bare TiN(100) versus amorphous SiO2 with 4.1 OH per nm², initial uptake of (2,4-dimethylpentadienyl)(ethylcyclopentadienyl)ruthenium after the inhibitor butanal (100 Pa; a layer with a one-molecule gap in each cell wherever it stays), P_prec = 10 Pa | transition-state theory on rev-vdW-DF2//r2SCAN+rVV10 (no better than guessing on published processes) (remark: this method missed its lab check on sticking probabilities; first steps on ideal surfaces, not a film's selectivity; one patch of a glass that a learned potential made; the limits are for a further step that takes 1 s or no time; the slab has a lower form; this approach missed its lab check on selectivity; uptake on SiO2 is rough; uptake on TiN(100) may be too low) | lower limit of the base-10 logarithm of the rate of uptake on TiN(100) relative to that on SiO2 at 150 °C -59.5 | upper limit of lg(R_TiN(100)/R_SiO2) at T = 150 °C -50.1